Computed values

Within PET-OMat, by classical dynamics, FeSi17N24 [Pm] (temperature: 1600) is found to have a mean linear thermal expansion from 300 K to 1600 K in dynamics under a universal potential of 4.6 10⁻⁶/K.

Pt₂Ga₂Al [P3̄m1] (temperature: 1600) was studied in PET-MAD, by classical dynamics, where its mean linear thermal expansion from 300 K to 1600 K in dynamics under a universal potential equals 15.2 10⁻⁶/K.